Simulation summary

When Ni<sub>3</sub>Pd (Fm-3m) (at a pressure of 4 GPa) is calculated with MEAM (force field) (remark: without LO-TO splitting), the highest-frequency Γ mode without LO–TO splitting is 285 cm^-1.
When CdPbS<sub>2</sub> (P4/mmm) (at a pressure of 2 GPa) is calculated with DFT (LDA) (remark: without LO-TO splitting), the highest-frequency Γ mode without LO–TO splitting is 231 cm^-1.
When BaAlGe (P-6m2) (biaxially strained by +2.25% in the (0001) plane) is calculated with DFT-PBE (remark: without LO-TO splitting), the highest-frequency Γ mode without LO–TO splitting is 296 cm^-1.
We ran SevenNet-0 (machine-learned potential) on ZrSiC2 (P-4m2) (remark: doubtful: it relaxed to a cell whose proportions differ from the given one's by over 8%; without LO-TO splitting) and found that its highest-frequency Γ mode without LO–TO splitting is 655 cm^-1.
We ran GFN1-xTB (tight binding) on ordered Sn<sub>0.25</sub>Si<sub>0.75</sub> (Fmm2) (remark: without LO-TO splitting) and found that its highest-frequency Γ mode without LO–TO splitting is 474 cm^-1.
We ran DFT-PBE on NaNbS<sub>2</sub> (P6<sub>3</sub>/mmc) (-2.25% biaxial strain in (0001), no Poisson relaxation) (remark: without LO-TO splitting) and found that its highest-frequency Γ mode without LO–TO splitting is 424 cm^-1.
We ran MACE-MPA-0 (machine-learned potential) on NiPtS<sub>2</sub> (P-3m1) (remark: without LO-TO splitting) and found that its highest-frequency Γ mode without LO–TO splitting is 232 cm^-1.
When Cs<sub>6</sub>CdZnCl<sub>10</sub> (I-42m) is calculated with PET-OMat-S (machine-learned potential) (remark: without LO-TO splitting), the highest-frequency Γ mode without LO–TO splitting is 273 cm^-1.